First-principles data

Compound, Space group, Method, Remark, Excess enthalpy over a mechanical mixture of P21/m V2S5 and P21/m Nb2S5 [meV per atom]
VNbS5, P2_1/m, HSE12, doubtful: it includes the strain energy of another functional's geometry, 21.00
VNb3S10, Pm, r2SCAN+D3(BJ), doubtful: the cell and its end members may not have kept one structure, 13.51